We ran HSE06 on La on Ga's site in alpha-Ga2O3 [R-3c] (remark: a further charge may be stable) and found that its most positive stable charge is 1 e.
When a La-for-Dy substitution (La_Dy) in C-type dysprosia (substitutional site 8a, coordination number 6 with O ligands, mean bond length at the site 2.28 Å) is calculated with HSE06 (remark: a further charge may be stable), the most positive stable charge is 0.00 e and the lowest value of q among the stable charge states is -1 e.
When an Er-for-Ti substitution (Er_Ti) in rhombohedral BTO is calculated with DD-RSH-CAM (remark: this method missed its lab check), the most positive stable charge is 1 e and the lowest value of q among the stable charge states is -1 e.
We ran DD-RSH-CAM on Ti on Mg's site in MgZnSe2 [P-4m2] (an ordered alloy) (remark: this method missed its lab check) and found that its most positive stable charge is 2 e and its lowest value of q among the stable charge states is 0.00 e.
We ran DD-RSH-CAM on Sc on Ti's site in cubic SrTiO3 [Pm-3m] (remark: this method missed its lab check) and found that its most positive stable charge is 1 e and its lowest value of q among the stable charge states is -1 e.
When a Mg-for-Al substitution (Mg_Al) in rhombohedral LAO [R-3c, no. 167] is calculated with DD-RSH-CAM (remark: a lower state may be missing; a further charge may be stable; this method missed its lab check), the most positive stable charge is 1 e and the lowest value of q among the stable charge states is -1 e.
When C in an interstitial position (C_i) in ordered AlSb0.125As0.875 [F-43m, no. 216] (atomically ordered alloy) is calculated with DD-RSH-CAM (remark: a lower state may be missing; this method missed its lab check), the most positive stable charge is 1 e.
We ran r2SCAN+rVV10 with HSE06 band edges on a Mn-for-Hf substitution (Mn_Hf) in 1T-hafnium disulfide (remark: a further charge may be stable; this method missed its lab check) and found that its most positive stable charge is 0.00 e and its lowest value of q among the stable charge states is -1 e.
When a Ni-for-Al substitution (Ni_Al) in luzonite Ga0.75Al0.25As [P-43m, no. 215] (atomically ordered alloy) is calculated with DD-RSH-CAM (remark: this method missed its lab check), the most positive stable charge is 0.00 e and the lowest value of q among the stable charge states is -1 e.
When an Ir-for-As substitution (Ir_As) in monoclinic arsenic selenide (4e Wyckoff site, 3 Se neighbours, mean distance 2.43 Å) is calculated with r2SCAN+rVV10 with HSE06 band edges (remark: a lower state may be missing; a further charge may be stable), the most positive stable charge is 1 e.
We ran HSE06 on a Bi-for-P substitution (Bi_P) in ordered In0.5Al0.5P [P-4m2, no. 115] and found that its most positive stable charge is 1 e and its lowest value of q among the stable charge states is 0.00 e.
We ran HSE06 on a Cd-for-Ge substitution (Cd_Ge) in cristobalite-like germanium diselenide [I-42d, no. 122] (remark: a further charge may be stable) and found that its most positive stable charge is 0.00 e and its lowest value of q among the stable charge states is -2 e.
We ran HSE06 on B in an interstitial position (B_i) in ordered Ga0.875Al0.125As [F-43m, no. 216] (atomically ordered alloy) (remark: a lower state may be missing; a further charge may be stable; this method missed its lab check) and found that its most positive stable charge is 1 e and its lowest value of q among the stable charge states is -1 e.
When a Pb-for-In substitution (Pb_In) in ordered In0.25Al0.75P [P-43m, no. 215] (atomically ordered alloy) is calculated with r2SCAN with HSE06 band edges (remark: a further charge may be stable; this method missed its lab check), the most positive stable charge is 1 e and the lowest value of q among the stable charge states is 0.00 e.
We ran r2SCAN with HSE06 band edges on Mg on La's site in cubic La2O3 [Ia-3] (on the 8a site with 6 O neighbours at a mean 2.45 Å) (remark: this method missed its lab check) and found that its most positive stable charge is 2 e and its lowest value of q among the stable charge states is -1 e.
When Ag in an interstitial position (Ag_i) in ordered InAs0.25P0.75 [P-43m, no. 215] (atomically ordered alloy) is calculated with HSE06 (remark: a lower state may be missing; this method missed its lab check), the most positive stable charge is 1 e and the lowest value of q among the stable charge states is 0.00 e.